{"formula": "single-layer PdS2/PtTe2", "xc": "r²SCAN+rVV10 with HSE06 band edges", "remark": "this method failed a lab check: a barrier's change between two contacts, against spectra", "n-SBH [eV]": 0.488, "p-SBH [eV]": 1.749}
{"formula": "PdSb/6H-SiC(0001) metal-semiconductor junction", "xc": "r²SCAN with HSE06 band edges", "remark": "this method failed its lab check", "n-SBH [eV]": 1.37, "p-SBH [eV]": 1.54}
{"formula": "B_Ge at the NiGe(010)/Ge(001) interface", "case": "areal density 1.55 × 10¹⁴ cm⁻²", "xc": "r2SCAN", "remark": "the Fermi level reaches a band edge; an idealized interface; this method failed its lab check", "barrier height for electrons (ΦB,n) [eV]": 0.39, "Schottky barrier height to p-type material, φBp [eV]": -0.03}
{"formula": "single-layer MoSi2N4/Mg(0001)", "xc": "r²SCAN+rVV10 with HSE06 band edges", "remark": "this method failed a lab check: a barrier's change between two contacts, against spectra", "n-SBH [eV]": 0.155, "p-SBH [eV]": 2.222}
{"formula": "Mg2Er on AlN(000-1)", "xc": "r²SCAN with HSE06 band edges", "remark": "this method failed its lab check; 4f levels left out", "n-SBH [eV]": 1.89, "p-SBH [eV]": 3.72}
{"formula": "film of TiAl(101) (P4/mmm) on ScAlO3(100) (Pnma)", "xc": "r²SCAN+rVV10 with HSE06 band edges", "remark": "this method failed a lab check: a barrier's change between two metals on one substrate", "n-SBH [eV]": 1.96, "p-SBH [eV]": 4.58}
{"formula": "film of MoP2(010) (Cmc2_1) on Tl2PtCl6(100) (Fm-3m)", "xc": "r²SCAN+rVV10 with HSE06 band edges", "remark": "this method failed a lab check: a barrier's change between two metals on one substrate", "n-SBH [eV]": 0.47, "p-SBH [eV]": 2.09}
{"formula": "film of NiSb(10-10) (P6_3/mmc) on SnO(001) (P4/nmm)", "xc": "r²SCAN+rVV10 with HSE06 band edges", "remark": "this method failed a lab check: a barrier's change between two metals on one substrate", "n-SBH [eV]": 0.04, "p-SBH [eV]": 0.21}